Computed values

Compound; Space group; Theory; Result
Ba3Cr2TaO9; Ama2, no. 40; r²SCAN+U; "effective hole mass along the crystallographic c axis 3.0 m_e; m*_h,b 3.2 m_e"
Cs2TlTiOF5; I4mm, no. 107; r2SCAN; "in-plane (ab) hole effective mass 5.7 m_e; effective hole mass along the crystallographic c axis 0.38 m_e"
C12N2Br2F8; P2_1/c, no. 14; r²SCAN+rVV10; m*_h,b 39 m_e
KNi4(PO4)3; Pnnm, no. 58; r²SCAN+U; effective hole mass along the crystallographic c axis 0.89 m_e
La6N3S4Cl; Pnma, no. 62; r2SCAN; "m*_h,b 2.0 m_e; effective hole mass along the crystallographic c axis 7.2 m_e; hole effective mass along a 21 m_e"
K2LiSnF6; R-3m; r2SCAN; in-plane (ab) hole effective mass 13 m_e
AlSBr; C2/m, no. 12; r²SCAN+rVV10; "m*_h,b 0.56 m_e; hole effective mass m_h* at 5° from the (001) normal 22 m_e; hole eff. mass (5° from a) 39 m_e"
CoMn2O6; Cmce, no. 64; r²SCAN+U+rVV10; "m*_h,b 1.5 m_e; effective hole mass along the crystallographic c axis 2.5 m_e; hole effective mass along a 5.8 m_e"
C16H32O4; P-1, no. 2; r²SCAN+rVV10; "hole mass along an axis tilted 21° from [1−11] 11 m_e; hole mass along an axis tilted 9° from [10−1] 14 m_e; hole mass along an axis tilted 26° from [111] 30 m_e"
FrRbAs3; Fmmm, no. 69; r²SCAN+rVV10; "m*_h,b 0.37 m_e; effective hole mass along the crystallographic c axis 0.92 m_e; hole effective mass along a 0.96 m_e"
HgAs2; P-3m1, no. 164; r²SCAN+rVV10; "in-plane (ab) hole effective mass 2.6 m_e; effective hole mass along the crystallographic c axis 0.092 m_e"
Na3Ag3MnCl8; R-3m, no. 166; r²SCAN+U; "in-plane (ab) hole effective mass 3.8 m_e; effective hole mass along the crystallographic c axis 8.6 m_e"